Calculated properties

compound, space group, case, functional, energy relative to the unstrained cell [meV/atom], "mean in-plane stress, positive in tension [GPa]"
cubic CaSiO3 perovskite, Pm-3m, +4.5% biaxial strain in the (110) plane, optPBE-vdW, 53.51, 18.99